Calculated properties

An ordered alloy with Sc substituting for 1 of 6 Al atoms in AlN [P63mc] (hexagonal wurtzite, P31m-symmetric Al5ScN6 cell with no net charge, stretched along [0001], free of lateral and shear stress) was studied in r2SCAN (remark: on a k-mesh that may miss the band edges), where its calculated band gap (from the highest filled to the lowest empty level, so zero if the guest adds carriers, at 0% tensile strain) equals 4.37 eV, its calculated band gap (from the highest filled to the lowest empty level, so zero if the guest adds carriers, at 1% tensile strain) equals 4.44 eV, its calculated band gap (from the highest filled to the lowest empty level, so zero if the guest adds carriers, at 2.5% tensile strain) equals 4.47 eV, its calculated band gap (from the highest filled to the lowest empty level, so zero if the guest adds carriers, at 5% tensile strain) equals 4.50 eV, its calculated band gap (from the highest filled to the lowest empty level, so zero if the guest adds carriers, at 7.5% tensile strain) equals 4.34 eV and its calculated band gap (from the highest filled to the lowest empty level, so zero if the guest adds carriers, at 10% tensile strain) equals 4.08 eV.
Within PBE0-D3(BJ) on r²SCAN+rVV10 geometries, the reaction Si-Si + HF → Si-F + H-Si of one molecule with one Si-Si bond in hydrogenated amorphous SiC with 42 atomic percent hydrogen (simulated as Si40C44H60) (averaged over 3 representative bonds) (remark: the same calculation in r2SCAN+rVV10 missed its lab check on reaction energies; the glass is a bond-switching model; many such bonds gave no path; at some sites the attacked bond doesn't fully break) is found to have a reaction energy (from the free gas and the empty glass, negative if favourable) of -0.01 eV.
1,3-dimethylimidazol-2-ylidene adsorbed on methylated amorphous SiO2 with 2.8 × 10¹⁴ Si-CH3/cm² and 1.4 × 10¹⁴ OH/cm² (SiOCH model) (surface cell area 1.45 nm², p = 10 Pa) was studied in transition-state theory on rev-vdW-DF2//r²SCAN+rVV10 (remark: not checked against measurements; one patch of a glass that a learned potential made; the slab may have a lower form), where its log10 of the equilibrium fractional coverage by the intact molecule, ignoring reactions (250 °C) equals -2.3.
Within scalar-relativistic r²SCAN, a free pair of neutral aluminum and hafnium atoms (lowest-energy electronic state found) is found to have a highest occupied orbital energy (1.2 Å apart) of -3.32 eV, a highest occupied orbital energy (1.3 Å apart) of -3.82 eV, a highest occupied orbital energy (1.4 Å apart) of -3.92 eV, a highest occupied orbital energy (1.5 Å apart) of -4.02 eV, a highest occupied orbital energy (1.6 Å apart) of -4.11 eV and a highest occupied orbital energy (1.8 Å apart) of -4.30 eV.
An In atom (bonded to 5 O; 3.81 Å from the defect) at an O vacancy holding one H (charge +1; as H on metal; the missing O was bonded to 2 In, 1 Ga and 1 Zn; nearest metals Ga at 1.8 Å, In at 2.2 Å, In at 2.3 Å, Zn at 2.4 Å and In at 3.6 Å) in amorphous InGaZnO4 (cooled at 270 K/ps) was studied in LAK on r²SCAN geometries (remark: such values missed their lab check, which had only other elements; a learned potential made the glass; the sign means little, as η is near 1), where its quadrupole coupling C_Q of ¹¹⁵In equals 238 MHz.
Within r²SCAN+rVV10, methoxo(methyl)bis(methylcyclopentadienyl)hafnium adsorbed on a full inhibitor layer of acetylacetone (enol) (bound by Hacac → C5H7O2* + ½ H2; 2.7 per nm²) on clean W(110) surface (1.48 nm² periodic slab model) is found to have a shortest distance from the molecule's H to an inhibitor's H of 2.06 Å, a height of the precursor's Hf above the undisturbed layer's top heavy atom of 3.5 Å and a net Bader charge of the adsorbed molecule of 0.00 e.
polar o-Hf0.5Zr0.5O2 co-doped on the cation sublattice with Ca (6.25%) and Nb (12.5%) (σ = 0, Hf13Zr13Nb4Ca2O64 SQS (one configuration), monodomain, direction 1 = longest axis, direction 3 = +P defined from the fluorite structure) was studied in PBEsol (remark: not checked against measurements), where its elastic constant C11 equals 343 GPa, its elastic constant C22 equals 360 GPa, its elastic constant C33 equals 347 GPa, its elastic constant C23 equals 121 GPa, its elastic constant C13 equals 105 GPa and its elastic constant C12 equals 135 GPa.
Within TASK on r²SCAN geometries, hexagonal SiC (4H, P6₃mc) with 1.0×10²¹ Sb atoms/cm³ occupying 2.08% of the C positions (ordered neutral h-site dopants, 4 Si neighbors, undoped-host lattice (r2SCAN), site sym. 3m, w/o SOC) (remark: the same calculation in HSE06 missed its lab check; another form is close in energy, and other methods may prefer it) is found to have an optical effective mass (undoped host with as many electrons in rigid bands) of 0.416 m_e and a unscreened plasma energy (undoped host with as many electrons in rigid bands) of 1.83 eV.
the aqueous species Mg(C5H7O2)(H2O)4⁺ (octahedral, singlet, ligand bound by 2 carbonyl O; ligand, in any protonation state: acetylacetonate) was studied in ωB97M-V/SMD//B3LYP-D4 with no outer waters, where its Wiberg bond order from Mg to the ligand's carbonyl O equals 0.11 and its Wiberg bond order from Mg to water equals 0.09.
Within r2SCAN, a free-standing (100) nanofilm (thickness 0.77 nm) of NiSi [Pnma] (12 atomic layers thick, terminated on each side by Si 0.87 Å above the next Ni plane before relaxation, ordered top-side N adsorption at 5.4×10¹⁴ atoms/cm², [010] transport at 300 K, resolved by projection onto atom-centered spheres) (remark: partly reconstructed from the ideal cut) is found to have a share of the ballistic conductance (layer 12 from the top, Si) of 4.6 %.
one Mg atom on a substrate-free 1T-PtSe2 single layer with an isolated Se vacancy in the upper atomic plane of Se was studied in r²SCAN+rVV10 (remark: not checked against measurements; assumes that the spin changes freely; leaving the opening costs more), where its barrier to pass through the sheet from where it lands (from above) equals 1.50 eV and its barrier to pass through the sheet from where it lands (from below) equals 1.10 eV.
Within ωB97M-V//ωB97X-D3(BJ), the gas-phase dissociative ionization e⁻ + InCl2(StBu) → InCl2 + StBu⁺ (rearranged) + 2 e⁻ (remark: not checked against measurements) is found to have a thermochemical threshold energy at 0 K of 9.24 eV.